Calculated properties

RbKC2 [Pnma] was studied in r2SCAN meta-GGA, where its electron effective mass equals 1.21 m_0.